We ran RPBE//r2SCAN+rVV10 on the reaction SiH3(NiPr2) → SiH3* + NiPr2* (dissociative adsorption) on bare Si(100), with buckled dimers (p(2×2)) (1.18 nm² cell) (remark: not checked against measurements) and found that its energy of adsorption of the unreacted species (exothermic taken as negative) is 0.44 eV and its reaction energy referenced to the separated reactants, for the most favorable site found is -1.15 eV. We ran rev-vdW-DF2//r2SCAN+rVV10 on the etch step Cl2(g) → Cl (on a further I) + Cl (on the site's own Ge), with none of the surface's bonds parted, and I-I formed (the first reaction of Cl2 near the Ge-Ge dimer bond of (*Ge)2(*GeI)GeI) on Ge(100) 2×1 with both atoms of every dimer bearing one I (1.28 nm² surface cell) (remark: not checked against measurements) and found that its adsorption energy of the unreacted molecule (negative = exothermic) is -0.28 eV and its reaction energy relative to the separated reactants is 0.03 eV. We ran HSE06-D3(BJ)//r2SCAN+rVV10 on the reaction Cr(CO)6 → Cr(CO)5* + CO (neutral ligand's displacement) on hydroxylated (101) surface of α-cristobalite SiO$_{2}$, 4.9 OH nm⁻², all single silanols (1.63 nm² surface cell) (remark: not checked against measurements) and found that its precursor-state adsorption energy before reaction (negative = bound) is -0.58 eV, its E$_{rxn}$ (separated products vs. separated reactants) is 0.61 eV, its reaction energy for the lowest-energy site found, between separated reactants and separated products is 0.56 eV, its reaction energy excluding product desorption (separated reactants to adsorbed products) is 0.43 eV and its desorption energy of the volatile product is 0.18 eV. We ran rev-vdW-DF2//r2SCAN+rVV10 on the reaction Al-N-H* + AlCl3 → Al-N-AlCl2* + HCl (next cycle's ligand exchange; following N-H* + AlMe3 → N-AlMe2* + CH4 and then N-AlMe2* + NH3 → N-AlMe(NH2)* + CH4 and then N-AlMe(NH2)* + NH3 → N-Al(NH2)2* + CH4; the grafted Al is bonded to one N and two NH2 of the surface) on β-Si$_{3}$N$_{4}$(0001) slab with 6.0 NH$_{2}$ and 6.0 NH surface sites per nm² (1.50 nm² supercell) (remark: not checked against measurements) and found that its energy of adsorption of the unreacted species (exothermic taken as negative) is -2.59 eV, its energy of reaction ΔE$_{r}$ (reactants and products both separated) is -0.92 eV, its energy change on going from infinitely separated reactants to surface-bound products, before any desorb is -1.80 eV and its energy of desorption of the volatile reaction product is 0.88 eV. We ran RPBE//r2SCAN+rVV10 on the reaction Ti(NMe2)4 → Ti(NMe2)3* + NMe2* (dissociative adsorption) on uncovered Au(111) surface (1.16 nm² surface cell) (remark: not checked against measurements) and found that its precursor-state adsorption energy before reaction (negative = bound) is 1.70 eV, its reaction energy from separated reactants to product is 2.24 eV and its reaction energy for the lowest-energy site found, from separated reactants to product is 2.23 eV. When the ligand transfer F* + Sn(acac)2 → acac* + SnF(acac), which hands acac to a top Mg atom (originally bonded to 5 F) on MgF$_{2}$(110) (1.58 nm² surface cell) is calculated with HSE06-D3(BJ)//r2SCAN+rVV10 (remark: not checked against measurements), the adsorption energy of the unreacted molecule (negative = exothermic) is -1.49 eV, the reaction energy at infinite separation of both reactants and products is -0.68 eV, the E(adsorbed products) − E(separated reactants) is -0.95 eV and the energy to desorb the gaseous product is 0.27 eV. When the reaction O-H* + Si2Cl6 → O-Si(SiCl3)Cl2* + HCl (first ligand exchange; SiCl3 = trichlorosilyl) on hydroxylated m-ZrO$_{2}$(-111) with 4.5 bridging OH per nm² (1.33 nm² supercell) is calculated with RPBE//r2SCAN+rVV10 (remark: not checked against measurements; includes a rearrangement of the surface), the energy of adsorption of the unreacted species (exothermic taken as negative) is -0.26 eV. We ran rev-vdW-DF2//r2SCAN+rVV10 on the ligand transfer F* + NbCl5 → Cl* + NbFCl4, which hands Cl to a top La atom (originally bonded to 9 F) on LaF$_{3}$(0001) (1.33 nm² surface cell) (remark: not checked against measurements) and found that its adsorption energy of the unreacted molecule (negative = exothermic) is -1.42 eV, its reaction energy at infinite separation of both reactants and products is -0.32 eV, its E(adsorbed products) − E(separated reactants) is -0.63 eV and its energy to desorb the gaseous product is 0.30 eV. We ran r2SCAN+rVV10 on the etch step *Al + *NH2 + HCl(g) → *Al-Cl + NH3(g) (HCl turning NH2 into NH3; once the site has reacted with 1 HCl) on AlN(10-10) facet whose top Al atoms each carry one NH$_{2}$ and whose top N atoms each carry one H (0.93 nm² surface cell) (remark: not checked against measurements) and found that its adsorption energy of the pre-reaction complex (negative if exothermic) is -0.34 eV. When the reaction SbH3(g) → SbH2* + H* (dissociative adsorption; SbH2 goes to the Ge atom and H to the Sn atom) at neighbouring atoms of two dimers in one row (bare Ge and bare Sn) on clean Ge(001)-2×1 (2.56 nm² cell) is calculated with r2SCAN+rVV10 (remark: not checked against measurements), the precursor-state adsorption energy before reaction (negative = bound) is -0.80 eV and the reaction energy from separated reactants to product is -1.33 eV. We ran RPBE//r2SCAN+rVV10 on the ligand transfer O* + WOF4 → O-WOF3* + F*, which hands F to a top Hf atom (originally bonded to 6 O) on clean (-111)-oriented slab of monoclinic HfO$_{2}$ (1.31 nm² surface cell) (remark: not checked against measurements) and found that its adsorption energy of the unreacted molecule (negative = exothermic) is -1.58 eV and its reaction energy relative to the separated reactants is -1.02 eV. When the etch step (*Si)3CF + H(g) → (*Si)2CHF + *Si• (H• breaking the C-Si back bond, from the C side) on 4H-SiC(000-1), with one F on each top C atom (0.98 nm² cell) is calculated with r2SCAN+rVV10 (remark: not checked against measurements; on the hexagonally stacked one of this polytype's two terraces), the adsorption energy of the pre-reaction complex (negative if exothermic) is -0.04 eV, the product energy relative to the separated reactants is -0.07 eV and the energy of reaction from isolated reactants to product at the most favorable site sampled is -0.45 eV. When the reaction O-H* + SnH4 → O-SnH3* + H2 (first ligand exchange) on hydroxylated rutile SnO$_{2}$(110) with 4.7 terminal OH and 4.7 μ-OH per nm² (1.29 nm² surface cell) is calculated with r2SCAN+rVV10 (remark: not checked against measurements; sensitive to the slab's thickness), the precursor-state adsorption energy before reaction (negative = bound) is -0.30 eV, the E$_{rxn}$ (separated products vs. separated reactants) is -0.19 eV, the reaction energy for the lowest-energy site found, between separated reactants and separated products is -0.37 eV, the reaction energy excluding product desorption (separated reactants to adsorbed products) is -0.27 eV and the desorption energy of the volatile product is 0.08 eV. We ran RPBE//r2SCAN+rVV10 on the reaction OH* + NH3 → NH2* + H2O (surface group's replacement) on hydroxylated wurtzite ZnO(0001), OH_br density = 5.6 nm⁻² (br = bridging) (1.08 nm² surface cell) (remark: not checked against measurements; the polar slab has an unscreened field) and found that its precursor-state adsorption energy before reaction (negative = bound) is -0.70 eV. We ran r2SCAN+rVV10 on the etch step NF3(g) → 2 F (each on 3 Ta) + NF (on 3 Ta) (NF3 breaking its N-F bond) on clean tantalum-terminated θ-TaN(0001) surface (0.89 nm² surface cell) (remark: not checked against measurements; its electronic state is in doubt; the surface is metastable, as it has a lower form) and found that its adsorption energy of the unreacted molecule (negative = exothermic) is -0.55 eV and its reaction energy relative to the separated reactants is -12.23 eV. When the etch step *InCl + HCl(g) → *InCl-Cl + H (on 1 As), where Cl is shared with In (HCl splitting its H-Cl bond; once the site has reacted with 1 HCl) on bare (110)-oriented InAs substrate (1.57 nm² surface cell) is calculated with RPBE//r2SCAN+rVV10 (remark: not checked against measurements), the adsorption energy of the pre-reaction complex (negative if exothermic) is -0.20 eV and the product energy relative to the separated reactants is -0.15 eV. We ran HSE06-D3(BJ)//r2SCAN+rVV10 on the ligand transfer F* + Ga(NMe2)3 → NMe2* + GaF(NMe2)2, which hands NMe2 to a top In atom (originally bonded to 3 O and 3 F) on fluorinated bixbyite In$_{2}$O$_{3}$(111) with 3.4 F/nm² (1.78 nm² surface cell) (remark: not checked against measurements; the reagent may bind far more strongly at the surface's O) and found that its adsorption energy of the unreacted molecule (negative = exothermic) is -3.04 eV. We ran rev-vdW-DF2//r2SCAN+rVV10 on the etch step Br2(g) → Br (on 1 In and 1 Zn) + Br (on 1 O) (Br2 breaking its Br-Br bond) on pristine amorphous InGaZnO$_{4}$ (1.16 nm² surface cell) (remark: not checked against measurements; one patch of a glass that a learned potential made) and found that its adsorption energy of the pre-reaction complex (negative if exothermic) is -1.32 eV. When the reaction O-H* + SiHMe(OEt)2 → O-SiHMe(OEt)* + EtOH (first ligand exchange) on hydroxylated α-Al2O3(0001), with 15.3 bridging OH per nm² (1.37 nm² cell) is calculated with r2SCAN+rVV10 (remark: not checked against measurements), the energy of adsorption of the unreacted species (exothermic taken as negative) is -0.95 eV, the energy of reaction ΔE$_{r}$ (reactants and products both separated) is -0.24 eV, the net energy change from isolated reactants to isolated products at the most favorable site examined is -0.46 eV, the energy change on going from infinitely separated reactants to surface-bound products, before any desorb is -1.06 eV and the energy of desorption of the volatile reaction product is 0.81 eV. When the ligand transfer F* + In(CH3)3 → CH3* + InF(CH3)2, which hands CH3 to a top Al atom (originally bonded to 4 F and 2 O) on non-crystalline AlOF (1.39 nm² surface cell) is calculated with HSE06-D3(BJ)//r2SCAN+rVV10 (remark: not checked against measurements; one site of one small amorphous model; the starting site has a lower form), the adsorption energy of the unreacted molecule (negative = exothermic) is -1.53 eV, the reaction energy at infinite separation of both reactants and products is 0.92 eV, the E(adsorbed products) − E(separated reactants) is -0.06 eV and the energy to desorb the gaseous product is 0.97 eV.